Computed values

According to GGA-PBE, AlIn3N4 (Pm-3m) (remark: doubtful: it includes the strain energy of another functional's geometry) has a mixing energy relative to AlN and InN in the Fm$\bar{3}$m structure of 190.2 meV per atom.

At the MACE-MPA-0 (machine-learned potential) level, Al$_3$InN$_4$ (Pm$\bar{3}$m, cubic) shows a mixing energy relative to AlN and InN in the Fm$\bar{3}$m structure of 249.5 meV per atom.

At the PET-MAD-S 1.6 (machine-learned potential) level, AlInN$_2$ (P4/mmm, tetragonal) (remark: doubtful: the cell and its end members may not have kept one structure) shows a mixing energy relative to AlN and InN in the Fm$\bar{3}$m structure of 291.1 meV per atom.